Calculated properties

Q: What does DFT-PBE give for OSn (P2₁3, No. 198)?
A: The density is 5.88 g/cm³, the energy above competing phases is 85 meV/atom and the cohesive energy is 4.32 eV/atom.
In experiments on OSn (P4/nmm), the cohesive energy is 833 kJ/mol (heats of formation). In experiments on OSn (tP4, P4/nmm), the density is 6.45 g/cm³.